Calculated properties

La12OCl34 [Pm]; r2SCAN; formation energy with respect to competing phases 28 meV atom⁻¹
Ti4Hg2TlC3 [R3m]; r2SCAN; formation energy with respect to competing phases 49 meV atom⁻¹; electronic DOS g(EF) 0.44 per eV per atom
trimagnesium diarsenide [I-42d]; r2SCAN+rVV10; formation energy with respect to competing phases 31 meV atom⁻¹
Be7H4Te5 [P1]; r2SCAN+rVV10; formation energy with respect to competing phases 8 meV atom⁻¹
chalcopyrite zinc silicon diphosphide [I-42d]; r2SCAN; formation energy with respect to competing phases -156 meV atom⁻¹
Sc7Zr11HgB34Bi [P3m1]; r2SCAN; formation energy with respect to competing phases 29 meV atom⁻¹; electronic DOS g(EF) 0.20 per eV per atom
RbW30Mo12Bi4 [P4/mmm]; r2SCAN; formation energy with respect to competing phases 53 meV atom⁻¹; electronic DOS g(EF) 0.39 per eV per atom
Ti13Se10S16 [P-3m1]; r2SCAN+rVV10; formation energy with respect to competing phases 38 meV atom⁻¹; electronic DOS g(EF) 0.20 per eV per atom
BaPtO2 [Pnma]; r2SCAN (remark: with spin-orbit coupling); formation energy with respect to competing phases 35 meV atom⁻¹
Ba2LuH3O2 [Cccm]; r2SCAN; formation energy with respect to competing phases 24 meV atom⁻¹
HgMoTe2 [P63/mmc]; r2SCAN+rVV10 (remark: with spin-orbit coupling); formation energy with respect to competing phases 50 meV atom⁻¹
CsBa3Ir6O19 [R3]; r2SCAN (remark: with spin-orbit coupling); formation energy with respect to competing phases 32 meV atom⁻¹
TcB3O8 [P21]; r2SCAN+rVV10; formation energy with respect to competing phases 70 meV atom⁻¹
Pt2AuAl [P4/mmm]; r2SCAN; formation energy with respect to competing phases 22 meV atom⁻¹; electronic DOS g(EF) 0.24 per eV per atom
RhZnAl2 [P-3m1]; r2SCAN; formation energy with respect to competing phases 12 meV atom⁻¹; electronic DOS g(EF) 0.24 per eV per atom
NaTaSe2 [P63/mmc]; r2SCAN+rVV10; formation energy with respect to competing phases -17 meV atom⁻¹